Calculations on a sheet of HfTiS2Se2 [Pm] (2 layers) with GGA-PBE (remark: doubtful) yield a density of states within about 0.2 eV of the Fermi level of 0.095 states/eV per atom.
With PW91, we obtain for Al₂Ga₃InN₆ [P3m1, No. 156] a calculated widest gap near the Fermi level of 1.229 eV and a calculated gap between filled and empty levels of 1.229 eV.